Calculated properties

Co3NiSi8 [Pm-3m], +1.5% biaxial strain in the (110) plane by HSE06 hybrid DFT => average volume per atom 12.6 A^3/atom
ordered Cd0.75Zn0.25O [Pm, monoclinic], +1.8% shear, axes [001] and [010] by r2SCAN meta-GGA => mean nearest-neighbor separation 2.078 Å, minimum distance from O to its nearest neighbors 1.958 Å, longest center-to-vertex distance in the O coordination polyhedron 2.230 Å
Ti2N [P-3m1, trigonal], constrained to the Hf2N lattice by HSE06 hybrid DFT => ⟨v_F⟩ 3.444 10⁵ m/s
TiSi3C4 [Amm2, orthorhombic], biaxially strained by +2% in the (001) plane, cell otherwise fixed by r2SCAN meta-GGA => elastic strain energy 12.48 meV per atom, direction-averaged in-plane stress σ_ip (positive for tension) 8.837 GPa
BaMg2AgZn [I4mm, tetragonal] by PET-OMat-S (machine-learned potential) => arithmetic mean of the Voigt and Reuss shear moduli 12.09 GPa, polycrystalline Young's modulus (Hill) 32.41 GPa, elastic stiffness coefficient c11 40.74 GPa, elastic stiffness coefficient c12 29.46 GPa, elastic stiffness coefficient c13 28.97 GPa, elastic stiffness coefficient c33 48.21 GPa
BaPb3S4 [Cmmm, orthorhombic] by HSE06 hybrid DFT => computed smallest direct gap 1.364 eV
Na2BaPtO4 [I-4m2, tetragonal] by r2SCAN meta-GGA => density ρ 6.020 g/cm^3, mean nearest-neighbor separation 2.168 Å, a 5.925 Å, c lattice constant 6.953 Å, average first-shell bond length around the Na site 2.573 Å
In2Ga2BAs5 [I-4m2, tetragonal], under uniaxial strain of +1.5% in the [110] direction by PET-OMAD-S (machine-learned potential) => frequency of the lowest Γ-point optical mode (negative values denote imaginary frequencies) 44.61 cm⁻¹
Ni3Pd3In2Sn4 [Imm2, orthorhombic] by r2SCAN meta-GGA => average volume per atom 18.8 A^3/atom
TiMo2TaSi4 [Pmm2, orthorhombic] by r2SCAN meta-GGA => density ρ 7.350 g/cm^3, mean nearest-neighbor separation 2.553 Å, a 3.016 Å, unit-cell parameter b 7.666 Å, c lattice constant 5.208 Å, mean bond length between the Mo site and its 6 nearest neighbours 2.530 Å
N3SO2F [Cc, monoclinic] by DFT-LDA => average volume per atom 13.0 A^3/atom
Hf3TaPd2Sb6 [Fmm2, orthorhombic] by r²SCAN+SOC => E_f -0.43 eV per atom
ZnY2ScN [P4/mmm, tetragonal] by HSE12s => DOS near E_F (about ±0.4 eV) 0.444 states/eV per atom, maximum zone-centre vibrational frequency of the computational cell 518.9 cm⁻¹
NiGeO3 [R-3, rhombohedral] by r²SCAN+rVV10 => average volume per atom 9.5 A^3/atom
Pd3Au [I4/mmm, tetragonal], -1.5% biaxial strain parallel to (100) by SCAN+rVV10 => DOS near E_F (about ±0.2 eV) 1.427 states/eV per atom, ⟨v_F⟩ 2.575 10⁵ m/s, elastic strain energy 2.179 meV per atom, direction-averaged in-plane stress σ_ip (positive for tension) -1.722 GPa
stannite Cu2HgSiTe4 [I-42m] by evGW0@r²SCAN => computed VBM–CBM gap 0.48 eV
FrBaF3 [R3c, rhombohedral] by DFT (PBEsol) => average volume per atom 24.7 A^3/atom
ordered In0.4Ga0.4Al0.2Sb [R3m, rhombohedral] by r2SCAN meta-GGA => E_f -0.22 eV per atom
MgIn2GeN4 [I-42m] by MS1 => computed VBM–CBM gap 1.02 eV
B3As2Sb [P3m1], -2.25% biaxial strain in the (10-10) plane by r2SCAN meta-GGA => average volume per atom 14.6 A^3/atom
Ti2TaWC4 [P2/m] by DFT (PBEsol) (remark: without LO-TO splitting) => top zone-centre optical mode 728 cm⁻¹
ordered Hf0.5Ti1.5GaN [P3m1, trigonal], constrained to the HfV3Ga2N2 lattice by r2SCAN meta-GGA => resistivity ρ at 300 K 19.5 μΩ·cm
Al4PAs3 [P-4m2] by DFT-LDA => effective mass of electrons 0.30 mₑ
MgCd2S3 [P3m1, trigonal], +1.2% biaxial strain parallel to (0001) by DFT (PBEsol) => directionally averaged hole effective mass (harmonic mean) 0.400 mₑ, elastic strain energy 1.940 meV per atom, direction-averaged in-plane stress σ_ip (positive for tension) 1.202 GPa
Y2ScGa6 [P6/mmm, hexagonal] by HSE06 hybrid DFT => DOS near E_F (about ±0.2 eV) 0.353 states/eV per atom, arithmetic mean of the Voigt and Reuss shear moduli 61.73 GPa, polycrystalline Young's modulus (Hill) 147.5 GPa, elastic stiffness coefficient c11 199.6 GPa, elastic stiffness coefficient c12 58.54 GPa, elastic stiffness coefficient c13 31.00 GPa
Ta2O5 [Cmmm], +1% biaxial strain in the (001) plane by DFT (PBEsol) => computed VBM–CBM gap 2.09 eV [measured: unstrained Ta2O5 (phase not stated): band gap = 3.85 eV (crystalline)]
MnBeZn2O4 [I-42m, tetragonal] by DFT (PBEsol) => average volume per atom 10.5 A^3/atom
Sr2AgSb [R-3m] by LAK => average volume per atom 32.8 A^3/atom
SrZnC2O6 [R-3] by MACE-MPA-0 (machine-learned potential) => arithmetic mean of the Voigt and Reuss shear moduli 28.56 GPa, polycrystalline Young's modulus (Hill) 76.86 GPa, elastic stiffness coefficient c11 155.4 GPa, elastic stiffness coefficient c12 75.86 GPa, elastic stiffness coefficient c13 54.83 GPa, elastic stiffness coefficient c33 95.92 GPa
TiFe2In [Fm-3m] by DFT (PBEsol) => average volume per atom 13.4 A^3/atom
Y2ScAg3 [P4/mmm, tetragonal] by PET-OMAD-S (machine-learned potential) => E_f -0.32 eV per atom
geikielite (MgTiO3) [R-3], -1.5% uniaxial strain along [0001] by PET-MAD-S 1.6 (machine-learned potential) => mean phonon thermal conductivity κ_ph at a temperature of 300 K 12.92 W m⁻¹ K⁻¹, basal-plane (⊥ c) lattice thermal conductivity at T = 300 K 13.00 W m⁻¹ K⁻¹, lattice thermal conductivity κ_L along c at 300 K 12.77 W m⁻¹ K⁻¹, lattice thermal conductivity (κ_xx + κ_yy + κ_zz)/3 at 300 K with one isotope per element 13.07 W m⁻¹ K⁻¹ [measured: unstrained MgTiO3 (R-3): thermal conductivity = 6.7 W/(m K) (ceramic, 298 K, 1.7% porosity)]